Simulation summary

## Pd2PtCu3 (Cmmm)
r²SCAN results
DOS at E_F with SOC: 0.59 per eV per atom

## Ba3Au4Sn2 (C2/m)
r²SCAN results
DOS at E_F with SOC: 0.61 per eV per atom

## Mo6Ni3IrN2 (P21)
r²SCAN results
DOS at E_F with SOC: 0.61 per eV per atom

## Sr3Ag3Au8 (Immm)
r²SCAN results
DOS at E_F with SOC: 0.28 per eV per atom